First-principles data

r²SCAN run on La₄YSe₅ (#139), Te_Se defect (next to 6 La), 1/25 substitution finished: substitution energy E_sub = 1.11 eV
MACE-MPA-0 (machine-learned potential) run on V₃Mo₃B₄ (#5), Zr_V defect (12-fold site), 1/9 substitution finished: substitution energy E_sub = 1.38 eV
r²SCAN run on In2Ga2P3As (Cm), Al substituting for In (next to 4 P), 1 in 8 finished: substitution energy E_sub = -0.75 eV
HSE run on pyrochlore iridate Y₂Ir₂O₇, Sb_Ir defect, 1/8 substitution finished: substitution energy E_sub = -3.44 eV
HSE run on BaAg₂SiSTe₃ (#8), Ge_Si defect, 1/4 substitution finished: substitution energy E_sub = 0.42 eV
LDA run on rhombohedral Sb (R-3m), Cu substituting for Sb, 1 in 32 finished: substitution energy E_sub = 1.22 eV
GGA-PBEsol run on γ′-Pt₃Al, Au_Pt defect, 1/24 substitution finished: substitution energy E_sub = 0.58 eV
r2SCAN+rVV10+SOC run on ordered Ge₀.₁₂₅Si₀.₈₇₅ (#12), P_Ge defect, 1/6 substitution (remark: doubtful: it includes the strain energy of another functional's geometry) finished: substitution energy E_sub = 0.33 eV
N12 run on inverse Heusler Mn₂CoGa, Rh_Co defect, 1/8 substitution (remark: doubtful: it includes the strain energy of another functional's geometry) finished: substitution energy E_sub = -0.25 eV
WC run on Ti₃Al (#194), Au_Al defect, 1/6 substitution (remark: doubtful: it includes the strain energy of another functional's geometry) finished: substitution energy E_sub = 0.27 eV
N12 run on Mg₃Pb₄S₃Se₄ (#8), As_Se defect (site 4 of 4), 1/12 substitution (remark: doubtful: it includes the strain energy of another functional's geometry) finished: substitution energy E_sub = 1.71 eV
r²SCAN run on HfNbTi2O8 (Pmm2), N substituting for O (site 8 of 8), 1 in 16 finished: substitution energy E_sub = 3.04 eV
r²SCAN run on YScAgCu (#99), Pd_Cu defect, 1/8 substitution finished: substitution energy E_sub = -1.32 eV
r²SCAN run on MnCo2Ge (Fm-3m), Mg substituting for Ge, 1 in 8 (remark: doubtful: it includes the strain energy of another functional's geometry) finished: substitution energy E_sub = 1.52 eV
MACE-MPA-0 (machine-learned potential) run on UCo₂Ge₂ (#139), Cu_Co defect, 1/10 substitution finished: substitution energy E_sub = 0.54 eV
HSE run on Ti₃NbGe₅Si₃ (#3), Cu_Ge defect (next to 4 Ge, 1 Nb, 5 Si and 4 Ti), 1/15 substitution finished: substitution energy E_sub = 0.93 eV